compound	space group	system	theory	remark	result
H3O⁺-assisted cleavage of the W–N bond in WO2(OH)-NHWO2OH (a model cluster for the oxidized tungsten nitride surface) by HF in water	-	3 further explicit waters, etchant at 1 mol/L, its parts already together, a path on which the metal first binds the new group	LC-ωPBE-D3(BJ)/SMD//B3LYP-D4	this method missed its lab check; the change with temperature is unreliable; the metal has fewer neighbors than in many solids, so may react far more easily than its film; the metal may hold too few waters; ωB97M-V's barriers on metals are below measured ones; forms with a further bridge, which can be much lower, were left out	log10 k (Eyring, per bond, k in s⁻¹, 80 °C, 1 M preassociated etchant) 7.7
Si	Fd-3m	ordered alloy with O on 1 of 16 Si sites, neutral Si15O cell of symmetry Imm2	r²SCAN	good to about 1 Å³	volume change per O atom relative to the pure host -3.5 Å³
the gas-phase protolysis HfI4 + PH3 → Hf(PH2)I3 + HI	-	-	CCSD(T)//ωB97X-D3(BJ)	the same calculation in ωB97M-V missed its lab check on activation energies; its basis overbinds saddles with such heavy atoms, so the barrier is probably too low	enthalpy of the singlet transition state relative to the separated reactants at 298 K 137.6 kJ/mol
gas-phase dissociative electron capture by Ti(iPr)Cl3 to TiCl3 + the isopropyl carbanion	-	-	CCSD(T)//ωB97X-D3(BJ)	not checked against measurements; some of this molecule's thresholds have a large triples correction	thermodynamic energy threshold E_thr at 0 K 2.50 eV
gas-phase dissociative electron attachment e⁻ + VH(OEt)3 → VH(OEt)2⁻ + OEt	-	-	B2GP-PLYP-D3(BJ)//ωB97X-D3(BJ)	not checked against measurements; a structure keeps a stray imaginary mode	thermodynamic energy threshold E_thr at 0 K 2.91 eV
VC	Fm-3m	O trapped at a vacancy of V	RPBE on rescaled r2SCAN geometries	not checked against measurements; run without spin, though r2SCAN would give the crystal moments; the lone vacancy reconstructs, with host C displaced off the lattice sites	common logarithm of the vacancy content per matrix atom that puts half of the O in O–vacancy complexes at 100 °C -41.8; common logarithm of the vacancy content per matrix atom that puts half of the O in O–vacancy complexes at 400 °C -22.8; common logarithm of the vacancy content per matrix atom that puts half of the O in O–vacancy complexes at 800 °C -14.0
As dangling bond with two Ga and one Al back bonds near the interface between Al2O3 and As-terminated GaAs(001)	-	1.0 Å into the GaAs from interface 2, the lower As-terminated (001) face of GaAs against Al2O3, total charge 0, reaction: As-H + H′2 → As-H′ + HH′	r²SCAN	one path at one site in one model; not checked against measurements	E_a,fwd 1.53 eV; reverse reaction barrier 1.71 eV; reaction energy -0.18 eV
Al1 C1 Ti2	P6_3/mmc, No. 194	Mg diffusion by exchange with a vacancy, on Al's site, paired with a vacancy of Al	r²SCAN	not checked against measurements; activation energies built on it missed their lab check	migration energy in the (001) plane 0.88 eV; peak energy of the highest impurity–vacancy exchange step, measured from the most strongly bound impurity–vacancy pair 0.80 eV
C-type Dy2O3	-	vanadium at the Dy position, on the 24d site with 6 O neighbours at a mean 2.28 Å, with the pure elements as reservoirs	r2SCAN with HSE06 band edges	the guest's 4f shell is frozen; not checked against measurements	energy of defect formation with the Fermi level at the gap centre 3.61 eV; most stable charge state with the Fermi level at midgap 1 e
beta-Ga2O3	C2/m, No. 12	Zn(Ga)-Ti(Ga) complex, in its lowest form at each charge	r²SCAN	the supercell may bias an open shell's anisotropy; not checked against measurements	minimum principal component of the elastic dipole tensor, charge state +1, Fermi level at the valence band maximum (positive for expansion) 2.8 eV; intermediate principal component of the defect elastic dipole in charge state +1, Fermi energy at the valence-band maximum, positive for a defect that expands the host 5.2 eV; largest principal elastic dipole component, q = +1, Fermi level referenced to and set at the VBM (positive sign for lattice dilation) 6.2 eV
GaN(10-10), with one NH2 on each top Ga and one H on each top N	-	O atom (bonded to N of the surface) of reacted O3 (split into H2NO (with NH2 from the slab, with no bond to the surface) and O2 (on Ga)), coverage 1.01 per nm²	PBEsol ΔSCF on r2SCAN+rVV10 geometries	its lab check passed, but had no case like this; other products may be lower; less sure, as electrons probably drifted into a level that the hole pulls down	O 1s binding energy (referenced to the vacuum level of the adsorbate-free surface, calibrated to one measured line) 536.78 eV
gaseous Al(CH2tBu)Cl2	-	name: dichloro(neopentyl)aluminium	CCSD(T)//ωB97X-D3(BJ)	-	vertical ionisation energy (VIE) 10.22 eV; adiabatic ionization potential 9.25 eV